Simulation summary

rev-vdW-DF2 gives CH₃Br on Si-terminated C54-TiSi₂(111) a shortest bond from adsorbate Br to surface Ti of 2.92 Å, a C-H bond length within the adsorbate of 1.09 Å and a C-Br bond length within the adsorbate of 1.99 Å.

RPBE gives adsorbed HBr on bare Ti(0001) (0.84 intact molecules per nm²) (remark: the slab's magnetism is unchecked; at best metastable, as a reacted form is lower in r2SCAN+rVV10) a shortest bond from adsorbate Br to surface Ti of 2.94 Å.